Computed values

| formula | case | functional | remark | result |
|---|---|---|---|---|
| SiH2N(C(CH3)(NCH3))(CH3)* → SiHN(C(CH3)(NCH3))(CH3)* + H* on the Co/Si-terminated CoSi2(110) surface | - | optB88-vdW//rev-vdW-DF2 | not checked against measurements | surface reaction energy ΔE, each adsorbate in its own cell 0.07 eV |
| dissociation of adsorbed Al(CH3CH(CH2)CH3)2(EtCp) into Al(CH3CH(CH2)CH3)(EtCp) and CH3CH(CH2)CH3, both adsorbed, on Al-terminated Ni2Al3(10-11) | - | RPBE//rev-vdW-DF2 | this method puts whole depositions too far uphill; an adsorbate's ring lies on the surface, and has nearly left its metal | surface reaction energy ΔE, each adsorbate in its own cell -0.57 eV |
| Ge(110) capped by a monolayer of H, one on each topmost Ge | etch step (*Ge)(*GeH)2Ge• + HF(g) → (*Ge)(*GeH)2GeF + H(g) (the dangling bond taking F from HF), lateral cell area of 1.36 nm² | rev-vdW-DF2//r²SCAN+rVV10 | not checked against measurements | net reaction energy including product desorption, relative to the separated reactants 1.25 eV |
| the reaction cyclo[CH(O)CHCH2CH2CHCH]* → chd* + O* on Ir(100) | chd: 1,3-cyclohexadiene | RPBE//rev-vdW-DF2 | not checked against measurements | surface reaction energy ΔE, each adsorbate in its own cell -0.51 eV |
| reaction Al(Me-amd)I* → AlI* + Me-amd* on Al/Cu-terminated η2-CuAl(001) (axes b < c < a) | Me-amd: N,N'-dimethylacetamidinate | RPBE//rev-vdW-DF2 | this method puts whole depositions too far uphill | surface reaction energy ΔE, each adsorbate in its own cell 0.07 eV |
| reaction Al(CH3)* → Al* + CH3* on Al/Cu-terminated θ-CuAl2(101) | - | rev-vdW-DF2 | this method puts whole depositions too far uphill | surface reaction energy ΔE, each adsorbate in its own cell 0.08 eV |
| HCOOH(a) → HCO(a) + OH(a) on iodine-precovered molybdenum (321) at 5.4 I nm⁻² | simulation cell of 1.11 nm² in the surface plane | rev-vdW-DF2 | not checked against measurements; the layer rearranges into a higher form than its reference, and a lower one may exist | surface reaction energy ΔE, each adsorbate in its own cell -1.54 eV |
| dissociation of adsorbed CH3CH(CH2)CH3 into CH3C(CH2)CH3* and H* on Al-terminated NiAl(100) | - | optB88-vdW//rev-vdW-DF2 | not checked against measurements | surface reaction energy ΔE, each adsorbate in its own cell -0.36 eV |
| MgF2(110) slab | ligand transfer F* + BCl3 → Cl* + BFCl2, which hands Cl to a top Mg atom (originally bonded to 5 F), lateral cell area of 1.58 nm² | rev-vdW-DF2//r²SCAN+rVV10 | not checked against measurements; the ligand ends on another atom | reaction energy from the most strongly bound state found to the separated products 0.74 eV |
| CH3CH2CHC* → CH3CHCHC* + H* on the Si/Ti-terminated C54-TiSi2(131) surface (lattice parameters a < b < c) | - | rev-vdW-DF2 | not checked against measurements | surface reaction energy ΔE, each adsorbate in its own cell 0.00 eV |
| the reaction Al(CH3CH(CH2)CH3)3F* + ZrF3* → Al(CH3CH(CH2)CH3)2F* + Zr(CH3CH(CH2)CH3)F3* on Al-terminated D023-ZrAl3(110) | - | optB88-vdW//rev-vdW-DF2 | this method puts whole depositions too far uphill | surface reaction energy ΔE, each adsorbate in its own cell -0.66 eV |
| HCOOH* → HCOO* + H* on Cp-precovered Ru(0001) (1.9 Cp/nm²) | simulation cell of 1.59 nm² in the surface plane | r²SCAN+rVV10//rev-vdW-DF2 | not checked against measurements | surface reaction energy ΔE, each adsorbate in its own cell -1.57 eV |